Simulation summary

compound; symmetry; theory; absorption cross section per unit volume of a small sphere in water from 400 to 700 nm [μm²/μm³]; absorption cross section per unit volume of a small sphere in water from 700 to 1350 nm [μm²/μm³]
HfGa; Cmcm; r²SCAN; 16; 6.9
orthorhombic Sc2AgIn5; Pbam, #55; r²SCAN; 15; 3.4
rhombohedral Nb3Mo3Si2; R32, #155; r²SCAN; 8.8; 3.4
Fe6NiGaN2; Fm-3m; r²SCAN; 14; 6.7
monoclinic Pd5Bi4; C2/m, #12; r²SCAN; 14; 4.1
tetragonal Sc4NiBi2; I4/mcm, #140; r²SCAN; 13; 4.9
tetragonal NiRh4Cu; P4/mmm, #123; r²SCAN; 8.8; 2.1
BiSc5Te4; Immm; r²SCAN+rVV10; 16; 17